DFT results

| Formula | Space group | Theory | Formation energy from the elements [eV per atom] |
|---|---|---|---|
| Al₃MgZr₅ | P6₃/mcm | r²SCAN | -0.39 |